Calculated properties

With r2SCAN+D3(BJ), we obtain for InAlS₃ (C2/m) a ΔEf of -0.99 eV atom⁻¹.
With LDA, we obtain for MgGa₂O₄ (Cmcm) (remark: doubtful: it includes the strain energy of another functional's geometry) a ΔEf of -2.55 eV atom⁻¹.
With RPA@r2SCAN, we obtain for Mg₂TiSnO₆ (R3) a ΔEf of -2.76 eV atom⁻¹.
Calculations on C₂MgN₂S₂ (P2₁/c) with r²SCAN (remark: doubtful: it includes the strain energy of another functional's geometry) yield a ΔEf of -0.26 eV atom⁻¹.